compound & space group & method & result & experiment \\
\hline
Li$_2$MgSiSe$_4$ & #112 & r²SCAN+rVV10 & D$_{calc}$ 3.39 g/cc; atomization energy per atom 3.71 eV/atom & - \\
calcium nitride & #164 & r²SCAN+rVV10 & D$_{calc}$ 2.91 g/cc; E$_{hull}$ (compound itself excluded from the hull) 78 meV/atom; atomization energy per atom 4.17 eV/atom & Ca3N2 (γ): density 2.63 g/cm³ (X-ray) \\